Simulation summary

NiGe(BO3)2 (No. 148), temperature: 300; r²SCAN+U (remark: without scattering by spins); largest principal value of the r2SCAN+U BTE lattice thermal conductivity tensor at 300 K 23.59 W/m-K; average κL at 300 K without isotope scattering (r2SCAN+U, phonon BTE) 22.21 W/m-K; κph,a (300 K, r2SCAN+U BTE) 23.59 W/m-K; b-axis κL at 300 K from the phonon BTE with r2SCAN+U 23.59 W/m-K; phonon thermal conductivity in the c direction at 300 K from the BTE with r2SCAN+U force constants 17.15 W/m-K
ordered Sn1.5Ge0.5O3 (No. 146); r2SCAN meta-GGA; V/N 17 Å^3/atom